| Compound | Symmetry | Functional | DD-r²SCANH direct–fundamental gap difference E<sub>g</sub>,dir − E<sub>g</sub> [eV] |
|---|---|---|---|
| Rb<sub>4</sub>SnO<sub>4</sub> | P2<sub>1</sub>2<sub>1</sub>2<sub>1</sub>, No. 19 | DD-r2SCANH with spin-orbit coupling | 0.05 |